First-principles data

TaVPt6 (space group Cmmm, No. 65) by PBEsol+SOC (remark: doubtful: it includes the strain energy of another functional's geometry) => ΔE_mix vs. I4/mmm VPt3 and I4/mmm TaPt3 5.701 meV atom⁻¹